Simulation summary

Task: estimate the B3LYP-D4/C-PCM result for the first intermediate in the aqueous cleavage of the Si-C bond of SiF3-CH2NH2 (a cluster model of a low-k film, as made or after a plasma) by F⁻ (3 further explicit waters, etchant at 1 mol/L, associative path; at this point: adduct).
Answer: Si-C distance (bond to the leaving group) 1.895 Å, Si-O distance (new bond) 1.676 Å and angle between the new bond and the bond to the leaving group 123 degrees

Q: What does B3LYP-D4/C-PCM give for the third transition state in the aqueous cleavage of the Si-C bond of Si(OH)2F-CH2SiH3 (a cluster model of SiC or SiCO) by NH2O⁻ (3 further explicit waters, etchant at 1 mol/L, associative path; at this point: Si-C breaks and H transfer)?
A: The Si-C distance (bond to the leaving group) is 2.543 Å and the magnitude of the imaginary frequency is 520 cm-1.